compound; space group; method; CBM effective mass [m0]
Sr2ZnO2Cl2; I4/mmm, tetragonal; optB86b-vdW; 0.37
Cs2N3I; P4/mbm; DFT-r2SCAN; 0.65
Mg2Zn3S3Te2; R3m, rhombohedral; AM05; 0.18
InGa5Se6; Cm, monoclinic; DFT (LDA); 0.15